1. LaCu2Sb2 [Cmcm]: r2SCAN meta-GGA reflectance at 450 nm 47 %, reflectance at 550 nm 46 %, reflectance at 633 nm 48 %, reflectance at 650 nm 48 %
2. PtIn2Bi2Se2 [C2/m]: r²SCAN+rVV10 reflectance at 450 nm 51 %, reflectance at 550 nm 48 %, reflectance at 633 nm 47 %, reflectance at 650 nm 48 %
3. α-stannous oxide: r²SCAN+rVV10 reflectance at 450 nm 34 %, reflectance at 550 nm 31 %, reflectance at 633 nm 27 %, reflectance at 650 nm 27 %
4. Zr2ZnC [R-3m]: r2SCAN meta-GGA reflectance at 450 nm 48 %, reflectance at 550 nm 37 %, reflectance at 633 nm 45 %, reflectance at 650 nm 45 %
5. GeNbTe [P4/nmm]: r²SCAN+rVV10 reflectance at 450 nm 46 %, reflectance at 550 nm 44 %, reflectance at 633 nm 41 %, reflectance at 650 nm 40 %
6. Ba3Cu3Zn8 [Immm]: r2SCAN meta-GGA reflectance at 450 nm 51 %, reflectance at 550 nm 50 %, reflectance at 633 nm 57 %, reflectance at 650 nm 58 %
7. SrNiBi3 [Pmn2_1]: r²SCAN+rVV10 reflectance at 450 nm 55 %, reflectance at 550 nm 56 %, reflectance at 633 nm 59 %, reflectance at 650 nm 59 %
8. lanthanum bismuthide [Fm-3m]: r²SCAN+rVV10 reflectance at 450 nm 39 %, reflectance at 550 nm 39 %, reflectance at 633 nm 37 %, reflectance at 650 nm 37 %
9. Cu4AuZn [P6/mmm]: r2SCAN meta-GGA reflectance at 450 nm 56 %, reflectance at 550 nm 69 %, reflectance at 633 nm 79 %, reflectance at 650 nm 80 %
10. NpPd2Si2 [I4/mmm]: r2SCAN meta-GGA reflectance at 450 nm 41 %, reflectance at 550 nm 49 %, reflectance at 633 nm 54 %, reflectance at 650 nm 55 %
11. Ca5RhAg4 [P4/mmm]: r2SCAN meta-GGA reflectance at 450 nm 60 %, reflectance at 550 nm 66 %, reflectance at 633 nm 68 %, reflectance at 650 nm 69 %
12. ScHfZrAl [Pmmm]: r2SCAN meta-GGA reflectance at 450 nm 56 %, reflectance at 550 nm 60 %, reflectance at 633 nm 64 %, reflectance at 650 nm 65 %
13. Li3Pd3Al2 [R3m]: r2SCAN meta-GGA reflectance at 450 nm 60 %, reflectance at 550 nm 70 %, reflectance at 633 nm 81 %, reflectance at 650 nm 82 %
14. YFe4In [F-43m]: r2SCAN meta-GGA reflectance at 450 nm 48 %, reflectance at 550 nm 57 %, reflectance at 633 nm 54 %, reflectance at 650 nm 52 %
15. Nb6PtSb [Pm-3]: r2SCAN meta-GGA reflectance at 450 nm 61 %, reflectance at 550 nm 63 %, reflectance at 633 nm 66 %, reflectance at 650 nm 66 %
16. LaTiB4 [P6/mmm]: r2SCAN meta-GGA reflectance at 450 nm 51 %, reflectance at 550 nm 53 %, reflectance at 633 nm 52 %, reflectance at 650 nm 53 %
17. Ca2Pd3AgAs4 [P-4m2]: r2SCAN meta-GGA reflectance at 450 nm 27 %, reflectance at 550 nm 49 %, reflectance at 633 nm 64 %, reflectance at 650 nm 66 %
18. ZrFe4Sb [F-43m]: r2SCAN meta-GGA reflectance at 450 nm 57 %, reflectance at 550 nm 60 %, reflectance at 633 nm 57 %, reflectance at 650 nm 56 %
19. Y2Pd2In [P4/mbm]: r2SCAN meta-GGA reflectance at 450 nm 49 %, reflectance at 550 nm 48 %, reflectance at 633 nm 52 %, reflectance at 650 nm 52 %
20. Ti2Nb3B6 [Cmmm]: r2SCAN meta-GGA reflectance at 450 nm 45 %, reflectance at 550 nm 48 %, reflectance at 633 nm 51 %, reflectance at 650 nm 52 %
21. Mn3ZnC [Pm-3m]: r2SCAN meta-GGA reflectance at 450 nm 52 %, reflectance at 550 nm 47 %, reflectance at 633 nm 46 %, reflectance at 650 nm 46 %
22. MgPd8Al2 [Immm]: r2SCAN meta-GGA reflectance at 450 nm 58 %, reflectance at 550 nm 58 %, reflectance at 633 nm 59 %, reflectance at 650 nm 60 %
23. ZrPt5Si [P4/mmm]: r2SCAN meta-GGA reflectance at 450 nm 62 %, reflectance at 550 nm 57 %, reflectance at 633 nm 59 %, reflectance at 650 nm 60 %
24. Ba2Au2SnAs [P-6m2]: r2SCAN meta-GGA reflectance at 450 nm 37 %, reflectance at 550 nm 41 %, reflectance at 633 nm 46 %, reflectance at 650 nm 46 %
25. Y4GaSiN [Cmcm]: r2SCAN meta-GGA reflectance at 450 nm 39 %, reflectance at 550 nm 42 %, reflectance at 633 nm 49 %, reflectance at 650 nm 50 %
26. LaCu3Si [I4mm]: r2SCAN meta-GGA reflectance at 450 nm 50 %, reflectance at 550 nm 57 %, reflectance at 633 nm 62 %, reflectance at 650 nm 65 %
27. CaLa3In4 [P4/mmm]: r2SCAN meta-GGA reflectance at 450 nm 57 %, reflectance at 550 nm 61 %, reflectance at 633 nm 62 %, reflectance at 650 nm 61 %
28. Sr2AgSn [Fm-3m]: r2SCAN meta-GGA reflectance at 450 nm 58 %, reflectance at 550 nm 42 %, reflectance at 633 nm 51 %, reflectance at 650 nm 52 %
29. LaPd3Au2 [P6/mmm]: r2SCAN meta-GGA reflectance at 450 nm 55 %, reflectance at 550 nm 57 %, reflectance at 633 nm 59 %, reflectance at 650 nm 59 %
30. HfRh [Immm]: r2SCAN meta-GGA reflectance at 450 nm 44 %, reflectance at 550 nm 50 %, reflectance at 633 nm 54 %, reflectance at 650 nm 54 %
31. Cu3Ga [P6_3/mmc]: r2SCAN meta-GGA reflectance at 450 nm 47 %, reflectance at 550 nm 58 %, reflectance at 633 nm 82 %, reflectance at 650 nm 84 %
32. hcp iron: r2SCAN meta-GGA reflectance at 450 nm 55 %, reflectance at 550 nm 54 %, reflectance at 633 nm 60 %, reflectance at 650 nm 59 %